First-principles data

At the HSE06 (partly with r2SCAN force constants) + T-matrix and Boltzmann transport level, a substitutional Ti impurity at the Al site (Ti_Al) in wurtzite AlN (charge state -1, 2 unpaired electrons, free-carrier scattering neglected, directionally averaged) (remark: the same calculation in r2SCAN missed its lab check on dopants that give free carriers; the defect's scattering is probably a little low; leaves out scattering by the defect's spin or reorientation) shows a defect density required to reduce the lattice thermal conductivity by 10% at room temperature of 4.3e+18 cm^-3 and a defect density required to reduce the lattice thermal conductivity by 50% at room temperature of 7.4e+19 cm^-3. According to PBEsol (partly with r2SCAN force constants) + T-matrix and Boltzmann transport, interstitial Au (Au_i) in ZB GaAs (defects of charge +1, ignoring scattering from mobile carriers) (remark: the same calculation in r2SCAN missed its lab check on dopants that give free carriers; the defect's scattering is probably a little low; rough, as an atom is too loosely held to be harmonic) has a defect density required to reduce the lattice thermal conductivity by 10% at room temperature of 2.7e+18 cm^-3 and a defect density required to reduce the lattice thermal conductivity by 50% at room temperature of 5.4e+19 cm^-3. According to PBEsol (partly with r2SCAN force constants) + T-matrix and Boltzmann transport, a substitutional Ge impurity at the Te site (Ge_Te) in zinc-blende ZnTe (defects of charge -2, ignoring scattering from mobile carriers) (remark: the same calculation in r2SCAN missed its lab check on dopants that give free carriers; the defect's scattering is probably a little low; the change in the bonds probably reaches beyond the atoms calculated) has a defect density required to reduce the lattice thermal conductivity by 10% at room temperature of 3.5e+19 cm^-3 and a defect density required to reduce the lattice thermal conductivity by 50% at room temperature of 4.6e+20 cm^-3. According to PBEsol (partly with r2SCAN force constants) + T-matrix and Boltzmann transport, a substitutional Re impurity at the Ga site (Re_Ga) in wurtzite GaN (charge state +2, 2 unpaired electrons, free-carrier scattering neglected, directionally averaged) (remark: the same calculation in r2SCAN missed its lab check on dopants that give free carriers; the defect's scattering is probably a little low; leaves out scattering by the defect's spin or reorientation; from a small supercell, whose images affect the defect strongly) has a defect density required to reduce the lattice thermal conductivity by 10% at room temperature of 3.1e+18 cm^-3 and a defect density required to reduce the lattice thermal conductivity by 50% at room temperature of 4.7e+19 cm^-3. At the PBEsol (partly with r2SCAN force constants) + T-matrix and Boltzmann transport level, a substitutional Ce impurity at the Ga site (Ce_Ga) in ZnInGaO4 in #160 (ordered host, defect charge +1, carrier scattering of phonons omitted, direction-averaged) (remark: the same calculation in r2SCAN missed its lab check on dopants that give free carriers; the defect's scattering is probably a little low; the real, disordered material conducts heat much less well) shows a defect density required to reduce the lattice thermal conductivity by 10% at room temperature of 3.5e+19 cm^-3 and a defect density required to reduce the lattice thermal conductivity by 50% at room temperature of 8.7e+20 cm^-3. At the r2SCAN + T-matrix and Boltzmann transport level, S on Sb's site in AlSb in F-43m (charge +1, no free-carrier scattering) (remark: this method missed its lab check on dopants that give free carriers; the defect's scattering is probably a little low) shows a defect density required to reduce the lattice thermal conductivity by 10% at room temperature of 4.3e+18 cm^-3 and a defect density required to reduce the lattice thermal conductivity by 50% at room temperature of 9.6e+19 cm^-3. At the r2SCAN + T-matrix and Boltzmann transport level, a substitutional Er impurity at the Hf site (Er_Hf) in monoclinic HfO2 in #14 (-1 charge state, excluding phonon scattering by free carriers, isotropic average) (remark: this method missed its lab check on dopants that give free carriers; the defect's scattering is probably a little low; the host's anharmonic force constants fit less well than usual) shows a defect density required to reduce the lattice thermal conductivity by 10% at room temperature of 3.7e+20 cm^-3. At the PBEsol (partly with r2SCAN force constants) + T-matrix and Boltzmann transport level, a substitutional Ga impurity at the C site (Ga_C) in 3C-SiC (q = +1, 2S = 2, no scattering by free electrons or holes) (remark: the same calculation in r2SCAN missed its lab check on dopants that give free carriers; the defect's scattering is probably a little low; leaves out scattering by the defect's spin or reorientation; may not be converged in the phonon mesh; rough, as its electronic state depends on the k-points; sensitive to a small gap between the defect's levels) shows a defect density required to reduce the lattice thermal conductivity by 10% at room temperature of 1.1e+18 cm^-3 and a defect density required to reduce the lattice thermal conductivity by 50% at room temperature of 2.9e+19 cm^-3. At the HSE06 (partly with r2SCAN force constants) + T-matrix and Boltzmann transport level, a substitutional vanadium impurity at the Al site in α-Al2O3 in #167 (+2 charge state, excluding phonon scattering by free carriers, isotropic average) (remark: the same calculation in r2SCAN missed its lab check on dopants that give free carriers; the defect's scattering is probably a little low) shows a defect density required to reduce the lattice thermal conductivity by 10% at room temperature of 4.7e+19 cm^-3 and a defect density required to reduce the lattice thermal conductivity by 50% at room temperature of 8.9e+20 cm^-3. According to r2SCAN + T-matrix and Boltzmann transport, interstitial Al (Al_i) in α-Ga2O3 in #167 (+3 charge state, excluding phonon scattering by free carriers, isotropic average) (remark: this method missed its lab check on dopants that give free carriers; the defect's scattering is probably a little low) has a defect density required to reduce the lattice thermal conductivity by 10% at room temperature of 2.6e+19 cm^-3 and a defect density required to reduce the lattice thermal conductivity by 50% at room temperature of 4.6e+20 cm^-3.